First-principles data

Formula	Space group	Case	Method	Adhesion work with the lithium (110) surface predicted by a machine-learned interatomic potential on its own optimized geometry, without DFT optimization [J m-2]
zabuyelite (Li₂CO₃)	C2/c, No. 15	partner: Li(110)	PET-OMAD, on a structure that it relaxed and DFT didn't	0.32